Simulation summary

RPBE//r2SCAN+rVV10 run on Si(111) with one Cl bonded to every outermost Si atom, etch step (*Si)3SiCl + Cl(g) → (*Si)2SiCl2 + *Si• (Cl• breaking the Si-Si back bond), 1.15 nm² supercell (remark: not checked against measurements; without the halogen atom's spin-orbit coupling) finished: energy of adsorption before the reaction step (negative if bound) = -0.16 eV, reaction energy ΔE_r from the isolated reactants to the product = 0.41 eV
HSE06-D3(BJ)//r2SCAN+rVV10 with a ωB97M-V cluster correction run on Cl-terminated Si0.5Ge0.5(100)-(2×1) with one Cl per dimer atom, etch step (*Ge)(*Si)(*SiCl)GeCl + HCl(g) → (*Ge)(*Si)GeCl2 + *SiHCl (HCl breaking the Ge-Si dimer bond), at the Ge that starts bonded to Cl at 2.16, Si at 2.41, Si at 2.47 and Ge at 2.44 Å, whose 2.47 Å bond breaks, 1.22 nm² cell (remark: not checked against measurements; one random arrangement of the alloy) finished: energy change on adsorption of the intact reactant (negative if bound) = -0.16 eV, energy of the product state with respect to the non-interacting reactants = 0.04 eV
RPBE//r2SCAN+rVV10 run on (101) surface of α-cristobalite SiO2 with 4.9 F/nm², ligand transfer F* + Hhfac → hfac* + HF, which hands hfac to a top Si atom (originally bonded to 3 O and 1 F), 1.63 nm² supercell (remark: not checked against measurements) finished: energy of adsorption before the reaction step (negative if bound) = 0.32 eV, energy of reaction between the separated reactants and the separated products = 1.51 eV, ΔE from separated reactants to adsorbed products, prior to desorption = 1.99 eV, reaction energy of the product desorption step = -0.48 eV, ΔE_rxn (separated reactants → separated products, lowest-energy surface configuration found) = 1.35 eV